Simulation summary

monoclinic AsSb2P3 (Cm, No. 8); r2SCAN+D4 (remark: doubtful: it includes the strain energy of another functional's geometry); enthalpy of mixing ΔH_mix from the Cm end members AsP5 and AsSb5: 60.30 meV atom⁻¹